Cd5S2Te4Zn (P1), antimony replacing tellurium (Sb_{Te}) (site 3 of 4), site fraction 1/8; SCAN+rVV10 (remark: doubtful: it includes the strain energy of another functional's geometry); substitution energy: 1.5 eV